Computed values

Formula & Case & Functional & Remark & Total ionisation cross section σ$_{ion}$ for 8 eV electrons [Å²] & Total ionisation cross section σ$_{ion}$ for 10 eV electrons [Å²] & Total ionisation cross section σ$_{ion}$ for 12 eV electrons [Å²] & Total ionisation cross section σ$_{ion}$ for 15 eV electrons [Å²] & Total ionisation cross section σ$_{ion}$ for 20 eV electrons [Å²] & Total ionisation cross section σ$_{ion}$ for 30 eV electrons [Å²] \\
\hline
gaseous Ni(acac) & name: (acetylacetonato)nickel & binary-encounter-Bethe (BEB) theory on G0W0 levels//ωB97X-D3(BJ) & not checked against measurements & 0.0488 & 0.595 & 1.39 & 3.09 & 7.06 & 13.0 \\
gaseous V(OMe) & name: methoxovanadium & binary-encounter-Bethe (BEB) theory on G0W0 levels//ωB97X-D3(BJ) & not checked against measurements & 0.250 & 0.883 & 1.73 & 2.90 & 4.95 & 7.56 \\